[vdW-DF] monoclinic Zn2Cd2Se3Te (Pm): computed smallest direct gap = 0.554 eV
[PBE0@PBE] orthorhombic GeSi2O6 (C222), in the SnSi2O6 lattice: computed smallest direct gap = 6.225 eV